First-principles data

* CaLa2Au6 [P6/mmm]: PBEsol density of states within about 0.4 eV of the Fermi level 0.625 states/eV per atom, shear modulus (Hill average) 14.07 GPa, Young's modulus (Hill average) 39.78 GPa, elastic constant C11 144.7 GPa, elastic constant C12 129.9 GPa, elastic constant C13 54.39 GPa
* AgCu7 [Fmmm, no. 69], Au_Ag, 1 in 4: PBEsol substitution energy -0.47 eV
* hexagonal magnesium boron nitride, Y_Mg (3-fold site), 1 in 24: HSE06 calculated widest gap near the Fermi level 1.932 eV, calculated gap between filled and empty levels 0.000 eV
* CaCuLaTe3 [Cmcm, no. 63], Hg_Cu, 1 in 6: LDA (remark: doubtful: it includes the strain energy of another functional's geometry) substitution energy 0.73 eV
* InPd3 [Pm-3m, no. 221], Li_In, 1 in 8: r²SCAN lattice constant a 3.990 Å, mean distance from the doped site to its 12 nearest neighbours 2.803 Å, change in volume per atom -1.097 %
* Au2CaSr2 [P4/mbm, no. 127]: PBEsol lattice constant a 8.090 Å, lattice constant c 4.491 Å, density 6.884 g/cm³, mean distance to the nearest neighbour 3.127 Å, shortest distance between two atoms 2.995 Å
* K3LaF6 [C2/m], (010) surface, 6.7 Å film: HSE06 calculated band gap 7.18 eV
* Ta5Nb3N6 [C2/m]: HSEsol density of states within about 0.4 eV of the Fermi level 0.271 states/eV per atom, energy of mixing from Nb4N3 and Ta4N3 in the I4/mmm structure 3.960 meV/atom
* Cs3GaF6 [R-3], O substituting for F, 1 in 24: r2SCAN+rVV10 net spin moment of the cell 1 μB, largest spin moment on one atom 0.838 μB
* WSnS3Te [Imm2], (010) surface, 8.7 Å film: HSE06 (remark: doubtful: this k-mesh is coarse for a metal) ionization energy 5.00 eV
* Bi3S2Sb3Se4Te3 [P1, no. 1]: PET-OMat-S+D3(BJ) (machine-learned potential) bulk modulus 34 GPa
* ordered In0.6Ga0.4Te [C2/m, no. 12]: PBEsol density of states within about 0.4 eV of the Fermi level 0.412 states/eV per atom
* ordered Sn0.375Si0.125Ge0.5 [Cm, no. 8], neutral v_Ge (site 8 of 8), 48-atom cell, from the pure elements: HSE06 (remark: doubtful: it includes the strain energy of another functional's geometry) defect formation energy 2.25 eV
* Ba2Cu2HfS5 [C2/m, no. 12]: r2SCAN+rVV10 energy of formation -1.74 eV/atom
* SrPt3P [C2/m], neutral Sr vacancy, 30-atom cell, from the pure elements: PET-OMat-S (machine-learned potential) defect formation energy 3.71 eV
* Ru2CuAl3 [Cmmm], (010) surface, 12.5 Å film: HSE06 (remark: doubtful: it includes the strain energy of another functional's geometry) surface energy 2.30 J/m2
* Ge3Si2Sn (100) [C2/m, no. 12], 17.2 Å film, hydrogen-capped: PBEsol electron affinity 3.92 eV
* Ga2In2N5Sc [Cm, no. 8]: r2SCAN+SOC volume 13.6 Å³/atom
* Ta4Au [Fmmm], (001) surface, 11.3 Å film: r²SCAN density of states within about 0.2 eV of the Fermi level 0.852 states/eV per atom
* Sn6Sb2TeSe3 [P-1], S substituting for Se (site 2 of 2), 1 in 9: r2SCAN+rVV10+SOC (remark: doubtful: it includes the strain energy of another functional's geometry) substitution energy -0.05 eV
* BaCa4Sr2 (11-20) [P3m1, no. 156], 8.0 Å film: AM05 (remark: doubtful: it includes the strain energy of another functional's geometry) surface energy 0.62 J/m2
* Nb2O8TiZn [P2, no. 3], neutral Ti_i, 24-atom cell: PBEsol+U net spin moment of the cell 2 μB, largest spin moment on one atom 0.808 μB
* La2ScZn (110) [P4mm, no. 99], 7.5 Å film: HSE06 density of states within about 0.2 eV of the Fermi level 0.929 states/eV per atom
* F8MgSb2, neutral v_Sb in a sheet, 33-atom cell: r2SCAN+D3(BJ)-ATM ionization energy 7.68 eV
* stannite-type Cu2GeTe4Zn, Cr_Zn, 1 in 4: PBEsol (remark: doubtful: the moment doesn't fit the electron count, so bands are partly filled on this k-mesh) net spin moment of the cell 3.854 μB, largest spin moment on one atom 3.221 μB
* arsenic(III) selenide [C2/m, no. 12], Ru_As (6-fold site), 1 in 12: r2SCAN+rVV10 (remark: doubtful) lattice constant c 9.462 Å, change in volume per atom -1.651 %
* AsB5N2P2 [I-4m2, no. 119]: r2SCAN+SOC energy of formation -0.17 eV/atom
* SrRh2B2 [Fddd], Ba substituting for Sr, 1 in 8: r2SCAN+SOC substitution energy 0.65 eV
* Ga2BAs3 [I-4m2], (100) surface, 7.5 Å film: r2SCAN+D3(BJ) ionization energy 4.76 eV
* BaAuNiSn2 [P4/nmm], (100) surface, 4.7 Å film: HSE06 (remark: doubtful) density of states within about 0.2 eV of the Fermi level 0.317 states/eV per atom
* Ag4Al5 (100) [P-1, no. 2], 16.1 Å film: r²SCAN mean distance to the nearest neighbour 2.721 Å, distance between the film's outermost nuclei 15.17 Å, shortest distance between two atoms 2.660 Å
* NiCuS4, Cl substituting for S (site 2 of 2) in a sheet, 1 in 24: r²SCAN density of states within about 0.4 eV of the Fermi level 0.433 states/eV per atom